First-principles data

compound; space group; system; functional; remark; result
Al9 Ni1 Pt5; P3m1; neutral aluminum-site vacancy (site 8 of 9), calculated in a cell of 45 atoms; PBEsol; -; density of states within about 0.4 eV of the Fermi energy 0.261 states/eV per atom
Pd1 Ru1 V6; Pm-3; neutral vanadium on the ruthenium site, calculated in a cell of 32 atoms; PBEsol; -; density of states within about 0.4 eV of the Fermi energy 0.994 states/eV per atom
WAs2; C2/m; Hf substituting for W, 1 in 12; r2SCAN+D3(BJ); -; density of states within about 0.4 eV of the Fermi energy 0.372 states/eV per atom
Ga2 Se3; C2/m; gallium-site zinc (4-fold site), 1 out of 12; r2SCAN+D3(BJ); -; "cell parameter a 13.42 Å; b lattice parameter 3.635 Å; cell parameter along the c axis 10.35 Å; mean dopant-site bond length (CN = 4) 2.467 Å; ΔV_atom/V_atom -0.086 %"
Al3 Ru2 Zn1(101) slab; P4/mmm; 5.8 Å thick film; HSE06; doubtful: it includes the strain energy of another functional's geometry; E_surf 2.5 J/m²
Ca2 F4 O3 W1; Cc; -; PBEsol; -; mean interatomic distance between calcium and its 10 nearest neighbouring atoms 2.711 Å
As2 Rh2 Sr1(100) slab; P2_1/c; 8.4 Å thick film; OFR2; doubtful: it includes the strain energy of another functional's geometry; E_surf 0.9 J/m²
As2 Sr1 Zn2; -; (100)-oriented film, film thickness ~8 Å, plane indexed on the ordered lattice, Sb replacing the outermost As atoms; LDA; -; density of states within about 0.2 eV of the Fermi energy 0.227 states/eV per atom
Hf2 Mo1 N3; P-6m2; neutral hafnium on the molybdenum site, pure-element reservoirs, 48-atom supercell; PET-OMat-S (machine-learned potential); -; defect formation energy -4.3 eV
F4 Li1 V1(010) slab; Cmmm; 10.0 Å thick film; rMS-RPBEl; -; maximum spin magnetic moment on a single atom 1.897 μB
As2 Co1 Rh1 Sr1(100) slab; I-4m2; 3.9 Å thick film; PBEsol; -; "density of states within about 0.2 eV of the Fermi energy 0.967 states/eV per atom; spin polarisation near the Fermi level -18.82 %; maximum spin magnetic moment on a single atom 0.636 μB"
Y2Se2Te; Immm; (010) surface, 8.4 Å film; r2SCAN; -; electron affinity χ 3.6 eV
Ag6 Sr1 Zn6; C2/m; neutral zinc-site vacancy (site 1 of 3), calculated in a cell of 26 atoms; r2SCAN+SOC; -; density of states within about 0.4 eV of the Fermi energy 0.327 states/eV per atom
Cs3 Ho2 Se6 Y1; C2/m; -; r2SCAN; not the ground state; theoretical VBM–CBM gap 1.1 eV
Al4 O11 S1 Sc4; P1; short dopant–dopant distance; PBEsol; doubtful: the cell isn't fully relaxed; pair association energy (negative favors association) -0.749 eV
Cl1 K2 O1 Rb1; P4/mbm; -; HSE06; -; formation energy -1.4 eV per atom
CsRbAgSb; P21/m; -; HSE06; -; "theoretical max. energy gap near EF 1.716 eV; theoretical HOMO-LUMO energy gap ΔEHL 1.716 eV"
Br3 Y1; -; neutral yttrium-site vacancy in a sheet, calculated in a cell of 32 atoms; HSE06; -; electron affinity χ 5.8 eV
Al1 Ti3; Pmmn; -; TM; -; density of states within about 0.2 eV of the Fermi energy 0.902 states/eV per atom
Ga5 N1 Sr6; R-3c; -; PBEsol; -; density of states within about 0.4 eV of the Fermi energy 0.425 states/eV per atom
Au1 Cu6 Sn5; P-6m2; -; r2SCAN+rVV10; -; density of states within about 0.4 eV of the Fermi energy 0.349 states/eV per atom
Al1 Au1 Ca1 Sr1(010) slab; Amm2; 8.7 Å thick film; HSE06; -; theoretical VBM–CBM gap 0.0 eV
Mg1 Se3 Zn2; I-4m2; neutral copper at an interstitial site, pure-element reservoirs, 30-atom supercell; r2SCAN; -; defect formation energy 2.7 eV
ordered W0.75Mo0.25Se0.75Te1.25; P3m1; tungsten-site platinum (next to 6 Se), 1 out of 9; r2SCAN+rVV10; doubtful: the moment doesn't fit the electron count, so bands are partly filled on this k-mesh; "net spin magnetic moment per cell 1.862 μB; maximum spin magnetic moment on a single atom 0.632 μB"
Cu1 Sc1 Sr1 Te3(010) slab; P2_1/m; 10.5 Å thick film; PBEsol; -; ionization potential (IP) 4.5 eV
B4 Mg1; Pnma; boron-site sulfur (6-fold site), 1 out of 32; r2SCAN+D3(BJ)-ATM; -; theoretical HOMO-LUMO energy gap ΔEHL 0.000 eV
As2 Ga6 N1 P3; Pm; -; HSE06; -; "theoretical max. energy gap near EF 0.303 eV; theoretical HOMO-LUMO energy gap ΔEHL 0.303 eV"
Ca6PdAu5; Cmmm; -; PBEsol; -; "density of states within about 0.4 eV of the Fermi energy 0.553 states/eV per atom; G_VRH 24.33 GPa; E_Hill 64.05 GPa; νH 0.316; longitudinal acoustic velocity (polycrystalline average) 3.320 km s⁻¹; transverse elastic wave velocity in the polycrystal 1.721 km s⁻¹"
Gd1 Mg3; Fm-3m; -; PBEsol; not the ground state; theoretical VBM–CBM gap 0.0 eV
Mo2 Nb1 Si6; C222; molybdenum-site hafnium, 1 out of 8; r2SCAN; -; "cell parameter a 4.716 Å; b lattice parameter 8.118 Å; cell parameter along the c axis 6.541 Å; mean dopant-site bond length (CN = 10) 2.698 Å; ΔV_atom/V_atom 1.578 %"
Ag1 Au1; Imma; -; MACE-MPA-0 (machine-learned potential); -; atomic volume 18 Å^3/atom
Al1 Ge2 Pd7(100) slab; I4/mmm; 6.0 Å thick film; PBEsol; -; E_surf 1.5 J/m²